AgCuIn2S4 [I-42m], missing In atom, growth conditions giving the lowest defect formation energy | r2SCAN with HSE06 band edges | E_form at the VBM (q = +3) 2.74 eV | E_form at the VBM (q = +2) 2.63 eV | E_form at the VBM (q = +1) 2.73 eV | E_form at the VBM (q = 0) 3.03 eV | E_form at the VBM (q = -1) 3.05 eV | E_form at the VBM (q = -3) 4.87 eV
Li3NbO4 [P2/c], native O interstitial, growth conditions giving the lowest defect formation energy | r2SCAN with HSE06 band edges | E_form at the VBM (q = -2) 9.74 eV